[TPSS] ScInGeSiO7 (P1) (remark: doubtful: it includes the strain energy of another functional's geometry): enthalpy of mixing ΔH_mix from the Cm end members In2GeSiO7 and Sc2GeSiO7 = 1.808 meV/atom